Simulation summary

## NF$_{3}$(11$\bar{2}$3) surface in R3m
r2SCAN+rVV10 results
surface formation energy: 0.07 J/m2

## Sc$_{3}$CoGa$_{11}$(001) surface in P4/mmm, no spin
r2SCAN meta-GGA results
surface formation energy: 1.06 J/m2

## Pd$_{2}$Ga$_{2}$O$_{7}$(100) surface in P2/m
r2SCAN meta-GGA results
remark: may be polar
surface formation energy: 1.16 J/m2

## Ta$_{2}$W$_{3}$Si$_{10}$(40$\bar{3}$) surface in C2/m
r2SCAN meta-GGA results
surface formation energy: 2.38 J/m2